Simulation summary

crystal  system  method  remark  result
amorphous ternary oxide containing indium and zinc in a mole ratio of 1 to 3  O atom (bonded to 1 In and 3 Zn at 1.88 to 2.22 Å), non-defective cell, melt-quench realization 1  HSE06 on r²SCAN geometries  such values missed their lab check; a learned potential made the glass  quadrupole coupling C_Q of ¹⁷O 2.96 MHz
amorphous ternary oxide containing gallium and zinc in a mole ratio of 1 to 2  O atom (bonded to 1 Ga and 3 Zn; 2.95 Å from the defect) at interstitial H (charge -1; as H on metal; nearest metals Zn at 1.6 Å, Zn at 1.7 Å, Zn at 2.9 Å, Ga at 3.0 Å and Zn at 3.2 Å)  LAK on r²SCAN geometries  such values missed their lab check; a learned potential made the glass; usually not the lowest form at this charge  quadrupole coupling C_Q of ¹⁷O -1.64 MHz
amorphous phase of In-Ga-Zn-O with 1:3:6 cation stoichiometry  O atom (bonded to 1 Ga and 3 Zn; 3.31 Å from the defect) at interstitial H (charge +1; as a hydroxyl; nearest metals Zn at 2.5 Å, Zn at 2.5 Å, Zn at 2.5 Å, In at 2.6 Å and Zn at 3.1 Å)  LAK on r²SCAN geometries  such values missed their lab check; a learned potential made the glass  quadrupole coupling C_Q of ¹⁷O 3.18 MHz
a-InGaZnO4 (low density, 5.53 g/cc)  O atom (bonded to 2 In and 1 Zn; 3.10 Å from the defect) at an O vacancy holding two H (charge 0; as two H on metals; the missing O was bonded to 3 In and 1 Ga; nearest metals Ga at 1.9 Å, In at 2.3 Å, In at 2.4 Å, In at 2.8 Å and In at 3.6 Å)  LAK on r²SCAN geometries  such values missed their lab check; a learned potential made the glass; includes a lasting rearrangement of the glass  quadrupole coupling C_Q of ¹⁷O 3.70 MHz
amorphous ternary oxide containing indium and gallium in a mole ratio of 3 to 1  O atom (bonded to 2 In and 1 Ga; 1.97 Å from the defect) at an O vacancy holding one H (charge -1; as H on metal; the missing O was bonded to 1 In and 2 Ga; nearest metals Ga at 1.8 Å, In at 2.0 Å, Ga at 2.7 Å, Ga at 3.0 Å and Ga at 3.5 Å)  HSE06 on r²SCAN geometries  such values missed their lab check; a learned potential made the glass; it may ionize in a larger cell; metals trap two of the electrons, and in HSE06 such forms are almost never as stable as charge +1  quadrupole coupling C_Q of ¹⁷O 5.59 MHz
amorphous In-Ga-Zn oxide (In:Ga:Zn = 4:1:1)  O atom (bonded to 3 In; to 3 In and 1 Zn without the defect; 3.46 Å from the defect) at interstitial H (charge -1; as H on metal; nearest metals In at 1.8 Å, In at 2.5 Å, In at 2.9 Å, Zn at 3.3 Å and Zn at 3.5 Å)  r2SCAN  such values missed their lab check; a learned potential made the glass; usually not the lowest form at this charge; includes a lasting rearrangement of the glass  quadrupole coupling C_Q of ¹⁷O 4.78 MHz; field-gradient asymmetry η 0.63
amorphous ternary oxide containing gallium and zinc in a mole ratio of 1 to 5  O atom (bonded to 1 Ga and 2 Zn; 3.52 Å from the defect) at an O vacancy holding one H (charge +1; as H on metal; the missing O was bonded to 4 Zn; nearest metals Zn at 1.8 Å, Zn at 1.9 Å, Zn at 1.9 Å, Zn at 2.7 Å and Ga at 3.8 Å)  r2SCAN  such values missed their lab check; a learned potential made the glass  quadrupole coupling C_Q of ¹⁷O -4.30 MHz; field-gradient asymmetry η 0.72
amorphous phase of In-Ga-Zn-O with 1:4:1 cation stoichiometry  O atom (bonded to 1 In, 1 Ga and 1 Zn; 2.82 Å from the defect) at an O vacancy holding one H (charge -1; as H on metal; the missing O was bonded to 3 Ga; nearest metals Ga at 1.5 Å, Ga at 1.6 Å, Ga at 2.1 Å, Ga at 2.7 Å and Ga at 3.4 Å)  HSE06 on r²SCAN geometries  such values missed their lab check; a learned potential made the glass; metals trap two of the electrons, and in HSE06 such forms are almost never as stable as charge +1  quadrupole coupling C_Q of ¹⁷O 4.47 MHz
amorphous phase of In-Ga-Zn-O with 3:1:2 cation stoichiometry  O atom (bonded to 2 In and 2 Zn; to 1 In, 1 Ga and 2 Zn without the defect; 3.48 Å from the defect) at interstitial H (charge -1; as a hydroxyl; nearest metals In at 2.6 Å, In at 2.6 Å, Ga at 2.7 Å, Zn at 2.8 Å and In at 3.1 Å)  HSE06 on r²SCAN geometries  such values missed their lab check; a learned potential made the glass; it may ionize in a larger cell; metals trap two of the electrons, and in HSE06 such forms are almost never as stable as charge +1  quadrupole coupling C_Q of ¹⁷O 3.23 MHz
amorphous phase of In-Ga-Zn-O with 4:2:3 cation stoichiometry  O atom (bonded to 2 In and 2 Ga at 1.92 to 2.33 Å), non-defective cell, melt-quench realization 4  r²SCAN with semicore states  such values missed their lab check; a learned potential made the glass  quadrupole coupling C_Q of ¹⁷O 1.93 MHz
amorphous Ga2O3 (a-Ga2O3)  O atom (neighbours Ga at 1.82 Å (which has 4 O), Ga at 1.89 Å (4 O), Ga at 2.11 Å (5 O); 2.31 Å from the defect) at an O vacancy (charge +2; the missing O was bonded to 4 Ga; nearest metals Ga at 2.1 Å, Ga at 2.2 Å, Ga at 2.3 Å, Ga at 2.4 Å and Ga at 3.3 Å)  LAK on r²SCAN geometries  such values missed their lab check; a learned potential made the glass  quadrupole coupling C_Q of ¹⁷O 5.98 MHz; field-gradient asymmetry η 0.24
amorphous In-Ga oxide (In:Ga = 1:1)  O atom (bonded to 3 In and 1 Ga; 3.18 Å from the defect) at interstitial H (charge -1; as H on metal; nearest metals In at 1.8 Å, Ga at 2.1 Å, In at 2.3 Å, Ga at 3.3 Å and In at 3.4 Å)  LAK on r²SCAN geometries  such values missed their lab check; a learned potential made the glass; usually not the lowest form at this charge  quadrupole coupling C_Q of ¹⁷O 2.45 MHz
amorphous phase of In-Ga-Zn-O with 2:2:1 cation stoichiometry  O atom (bonded to 1 In and 2 Zn at 1.87 to 2.02 Å), non-defective cell, melt-quench realization 1  r2SCAN  such values missed their lab check; a learned potential made the glass  quadrupole coupling C_Q of ¹⁷O 5.62 MHz; field-gradient asymmetry η 0.23
amorphous ternary oxide containing indium and gallium in a mole ratio of 2 to 1  O atom (bonded to 3 In and 1 Ga at 1.88 to 2.35 Å) (the lower in coupling of 2 such), non-defective cell, melt-quench realization 2  r2SCAN  such values missed their lab check; a learned potential made the glass  quadrupole coupling C_Q of ¹⁷O -1.64 MHz; field-gradient asymmetry η 0.28
amorphous ternary oxide containing indium and zinc in a mole ratio of 1 to 5  O atom (bonded to 4 Zn at 1.91 to 2.06 Å), non-defective cell, melt-quench realization 2  r²SCAN with semicore states  such values missed their lab check; a learned potential made the glass  quadrupole coupling C_Q of ¹⁷O -2.00 MHz
amorphous ternary oxide containing indium and zinc in a mole ratio of 5 to 1  O atom (bonded to 3 In and 1 Zn; 2.79 Å from the defect) at an O vacancy (charge +2; the missing O was bonded to 3 In and 1 Zn; nearest metals Zn at 2.5 Å, In at 2.6 Å, In at 2.7 Å, In at 2.7 Å and In at 3.0 Å)  LAK on r²SCAN geometries  such values missed their lab check; a learned potential made the glass; the sign means little, as η is near 1  quadrupole coupling C_Q of ¹⁷O 1.13 MHz
amorphous phase of In-Ga-Zn-O with 2:3:1 cation stoichiometry  O atom (bonded to 1 In and 2 Ga; 3.71 Å from the defect) at interstitial H (charge +1; as a hydroxyl; nearest metals Ga at 2.4 Å, Ga at 2.5 Å, Ga at 2.8 Å, Ga at 2.8 Å and In at 3.2 Å)  HSE06 on r²SCAN geometries  such values missed their lab check; a learned potential made the glass  quadrupole coupling C_Q of ¹⁷O 5.43 MHz
amorphous phase of In-Ga-Zn-O with 5:1:6 cation stoichiometry  O atom (bonded to 1 In and 2 Zn; to 1 In and 3 Zn without the defect; 2.78 Å from the defect) at interstitial H (charge -1; as H on metal; nearest metals Zn at 1.7 Å, Zn at 1.8 Å, In at 2.6 Å, In at 2.9 Å and Ga at 3.0 Å)  LAK on r²SCAN geometries  such values missed their lab check; a learned potential made the glass; usually not the lowest form at this charge; the sign means little, as η is near 1  quadrupole coupling C_Q of ¹⁷O 4.77 MHz
amorphous In-Ga-Zn oxide (In:Ga:Zn = 3:2:1)  O atom (bonded to 2 In, 1 Ga and 1 Zn; 2.43 Å from the defect) at an O vacancy (charge +2; the missing O was bonded to 3 In and 1 Ga; nearest metals Ga at 2.1 Å, In at 2.3 Å, In at 2.4 Å, In at 2.8 Å and Zn at 2.9 Å)  HSE06 on r²SCAN geometries  such values missed their lab check; a learned potential made the glass; includes a lasting rearrangement of the glass; the sign means little, as η is near 1  quadrupole coupling C_Q of ¹⁷O 3.14 MHz
amorphous phase of In-Ga-Zn-O with 2:1:1 cation stoichiometry  O atom (bonded to 3 In; 3.87 Å from the defect) at interstitial H (charge -1; as H on metal; nearest metals Ga at 1.6 Å, Zn at 2.4 Å, In at 2.7 Å, In at 3.3 Å and In at 3.3 Å)  r2SCAN  such values missed their lab check; a learned potential made the glass; usually not the lowest form at this charge  quadrupole coupling C_Q of ¹⁷O 5.70 MHz; field-gradient asymmetry η 0.10
amorphous ternary oxide containing indium and zinc in a mole ratio of 1 to 1  O atom (bonded to 3 In; to 3 In and 1 Zn without the defect; 2.91 Å from the defect) at interstitial H (charge +1; as a hydroxyl; nearest metals In at 2.6 Å, In at 2.6 Å, In at 2.7 Å, In at 2.8 Å and In at 2.8 Å)  LAK on r²SCAN geometries  such values missed their lab check; a learned potential made the glass; includes a lasting rearrangement of the glass  quadrupole coupling C_Q of ¹⁷O 4.68 MHz
amorphous In2O3 (a-In2O3)  O atom (bonded to 4 In; to 3 In without the defect; 3.24 Å from the defect) at interstitial H (charge -1; as H on metal; nearest metals In at 1.9 Å, In at 1.9 Å, In at 2.7 Å, In at 2.7 Å and In at 3.4 Å)  HSE06 on r²SCAN geometries  such values missed their lab check; a learned potential made the glass; usually not the lowest form at this charge; includes a lasting rearrangement of the glass  quadrupole coupling C_Q of ¹⁷O -2.31 MHz
amorphous phase of In-Ga-Zn-O with 10:1:1 cation stoichiometry  O atom (bonded to 4 In at 2.13 to 2.38 Å), non-defective cell, melt-quench realization 2  HSE06 on r²SCAN geometries  such values missed their lab check; a learned potential made the glass  quadrupole coupling C_Q of ¹⁷O -2.76 MHz
amorphous phase of In-Ga-Zn-O with 1:1:2 cation stoichiometry  O atom (bonded to 1 In, 1 Ga and 2 Zn; 3.23 Å from the defect) at interstitial H (charge -1; as H on metal; nearest metals Zn at 1.7 Å, Zn at 1.9 Å, In at 2.2 Å, Zn at 2.7 Å and Ga at 3.5 Å)  HSE06 on r²SCAN geometries  such values missed their lab check; a learned potential made the glass; usually not the lowest form at this charge  quadrupole coupling C_Q of ¹⁷O 3.86 MHz
amorphous ternary oxide containing gallium and zinc in a mole ratio of 5 to 1  O atom (bonded to 3 Ga at 1.84 to 1.92 Å), non-defective cell, melt-quench realization 2  r2SCAN  such values missed their lab check; a learned potential made the glass  quadrupole coupling C_Q of ¹⁷O 5.27 MHz; field-gradient asymmetry η 0.22
amorphous ternary oxide containing indium and zinc in a mole ratio of 2 to 1  O atom (bonded to 4 In; 3.08 Å from the defect) at an O vacancy (charge +2; the missing O was bonded to 3 In; nearest metals In at 2.2 Å, In at 2.4 Å, In at 2.6 Å, In at 3.2 Å and Zn at 3.3 Å)  HSE06 on r²SCAN geometries  such values missed their lab check; a learned potential made the glass  quadrupole coupling C_Q of ¹⁷O -2.89 MHz
amorphous phase of In-Ga-Zn-O with 2:1:2 cation stoichiometry  O atom (bonded to 3 In and 1 Zn; 3.39 Å from the defect) at an O vacancy (charge +2; the missing O was bonded to 2 In, 1 Ga and 1 Zn; nearest metals Ga at 2.1 Å, Zn at 2.4 Å, In at 2.4 Å, In at 2.6 Å and Ga at 3.2 Å)  HSE06 on r²SCAN geometries  such values missed their lab check; a learned potential made the glass  quadrupole coupling C_Q of ¹⁷O 1.28 MHz
amorphous phase of In-Ga-Zn-O with 5:1:3 cation stoichiometry  O atom (bonded to 3 In and 1 Zn; 3.82 Å from the defect) at interstitial H (charge -1; as a hydroxyl; nearest metals In at 2.4 Å, In at 2.6 Å, In at 2.6 Å, Ga at 2.7 Å and In at 3.0 Å)  HSE06 on r²SCAN geometries  such values missed their lab check; a learned potential made the glass; the structure isn't a minimum in HSE06; it may ionize in a larger cell; metals trap two of the electrons, and in HSE06 such forms are almost never as stable as charge +1  quadrupole coupling C_Q of ¹⁷O -1.79 MHz
amorphous phase of In-Ga-Zn-O with 1:3:2 cation stoichiometry  O atom (bonded to 1 In, 1 Ga and 1 Zn; 1.69 Å from the defect) at interstitial H (charge -1; as a hydroxyl; nearest metals Zn at 2.4 Å, In at 2.7 Å, Ga at 2.7 Å, Zn at 2.7 Å and In at 2.8 Å)  r2SCAN  such values missed their lab check; a learned potential made the glass; metals trap two of the electrons, and in HSE06 such forms are almost never as stable as charge +1; includes a lasting rearrangement of the glass; the sign means little, as η is near 1  quadrupole coupling C_Q of ¹⁷O 4.26 MHz; field-gradient asymmetry η 0.92